C2N4O4Se3 in C2/c, on the lattice of C2N4O4S3 | r2SCAN+D3(BJ) | calculated band gap Eg 1.18 eV
cubic MoMnFeAl in F-43m, No. 216 | HSE12 (remark: doubtful) | calculated lowest direct band-gap energy E_dir 0.251 eV
hexagonal Cs2NaP in P63/mmc, No. 194, fixed Rb2NaP cell | hybrid DFT (HSE06) | calculated band gap Eg 1.33 eV
monoclinic HfGeO4 in Cm, No. 8 | optPBE-vdW | enthalpy of formation -2.65 eV atom⁻¹